First-principles data

Compound; Method; Remark; Valence offset (film less substrate) [eV]; Conduction offset (film less substrate) [eV]
Pm-3m CsPbBr3(100)/F-43m GaAs(100) heterointerface, coincidence cell 2; r²SCAN+rVV10 with HSE06 band edges; -; -0.345; -0.629
Fd-3m MgAl2O4(110) on Fd-3m ZnCr2O4(110), fit 2; r²SCAN+rVV10 with HSE06 band edges; -; -1.74; 1.28
Fm-3m NaCl(100)/Fd-3m Si(110) heterointerface, coincidence cell 3; r²SCAN+rVV10 with HSE06 band edges; -; -2.39; 3.18
P42/mnm ZnF2(110)/F-43m SiC(110) heterointerface; r²SCAN+rVV10 with HSE06 band edges; -; -4.28; -0.347
Fm-3m NaBr(110)/C2/c Ba2ZnO3(010) heterointerface, coincidence cell 2; r²SCAN+rVV10 with HSE06 band edges; -; -1.01; -0.144
Fm-3m KF(100)/Fm-3m RbCl(100) heterointerface; r²SCAN+rVV10 with HSE06 band edges; -; -0.864; 1.24
Fm-3m MgO(100)/Ibam Ba2ZnAs2(010) heterointerface; r²SCAN+rVV10 with HSE06 band edges; -; -3.31; 2.27
Cmcm NaAlF4(010)/R-3 MgTiO3(10-14) heterointerface; r²SCAN+rVV10 with HSE06 band edges; -; -2.64; 1.38
P-3m1 SnS2(0001) on R-3m Bi2Te2S(0001); r²SCAN+rVV10 with HSE06 band edges; -; -1.89; 0.163
Fm-3m NaF(100)/F-43m BeSe(100) heterointerface; r²SCAN+rVV10 with HSE06 band edges; -; -5.92; -0.423
Pnma Mg2SiO4(010)/Pmc21 ScAlN2(010) [wurtzite (10-10)] heterointerface, coincidence cell 2; r²SCAN+rVV10 with HSE06 band edges; -; -3.10; -0.525
R-3m KYS2(10-14)/F-43m ZnTe(110) heterointerface; r²SCAN+rVV10 with HSE06 band edges; -; -1.25; -0.0273
Fm-3m RbCl(100)/P21/c HfO2(11-1) heterointerface; r²SCAN+rVV10 with HSE06 band edges; -; -0.200; 0.427
F-43m AgI(110)/Fm-3m NaH(100) heterointerface; r²SCAN+rVV10 with HSE06 band edges; -; 0.854; -1.77
P-43m Cu3VS4(110)/Fm-3m Mg2Ge(110) heterointerface; r²SCAN+rVV10 with HSE06 band edges; -; -1.48; 0.101
R-3m RbSmS2(0001) on R-3c Al2O3(0001); r²SCAN+rVV10 with HSE06 band edges; 4f levels left out; 2.62; -2.49
P-3m1 MgCl2(0001)/Immm Rb2PtS2(011) heterointerface, coincidence cell 2; r²SCAN+rVV10 with HSE06 band edges; -; -5.60; -1.01
Fm-3m NaBr(100) on Pm-3m Mg3NF3(100), fit 2; r²SCAN+rVV10 with HSE06 band edges; -; -1.17; -1.32
Ama2 Sr2GeSe4(100)/F-43m SiC(110) heterointerface; r²SCAN+rVV10 with HSE06 band edges; -; -0.119; 0.290
F-43m BAs(110)/P42/mmc PtS(101) heterointerface; r²SCAN+rVV10 with HSE06 band edges; -; 0.394; 0.581
F-43m ZnTe(100) on I-42d CuInTe2(001), fit 2; r²SCAN+rVV10 with HSE06 band edges; -; -0.449; 0.754
Fm-3m CaTe(100)/Pnma BaCeO3(010) heterointerface; r²SCAN+rVV10 with HSE06 band edges; -; 3.13; 1.26
P4/nmm PbClF(001)/I4/m Ba2CaWO6(001) heterointerface; r²SCAN+rVV10 with HSE06 band edges; -; 1.28; 1.32
P3221 SiO2(10-10)/P2/c InTaO4(010) heterointerface; r²SCAN+rVV10 with HSE06 band edges; -; -0.0625; 2.44
Pnma CaZrO3(001)/Pnma LaRhO3(001) heterointerface; r²SCAN+rVV10 with HSE06 band edges; -; -1.70; 1.79
Fm-3m LiBr(110)/Cc Ga2Se3(010) heterointerface; r²SCAN+rVV10 with HSE06 band edges; -; -1.51; 2.57
P42/nmc ZrO2(100) on F-43m InP(110); r²SCAN+rVV10 with HSE06 band edges; -; -3.36; 0.949
Fm-3m SrF2(110)/P4/nmm LaCuOS(102) heterointerface; r²SCAN+rVV10 with HSE06 band edges; -; -5.30; 0.913
F-43m CuBr(110)/F-43m AlAs(110) heterointerface; r²SCAN+rVV10 with HSE06 band edges; -; -0.350; -0.143
Cmc21 Al4CO4(110)/I-42d CuBS2(103) heterointerface; r²SCAN+rVV10 with HSE06 band edges; -; -1.39; 1.08
R-3 MgTiO3(0001)/R-3m Ca2AsI(0001) heterointerface; r²SCAN+rVV10 with HSE06 band edges; -; -1.61; 1.55
Fm-3m CaO(100)/P-3m1 La2O3(0001) heterointerface, coincidence cell 2; r²SCAN+rVV10 with HSE06 band edges; -; 0.327; 0.365